* MgAgInSe3 (Cm): TASK electron band mass 0.21 m0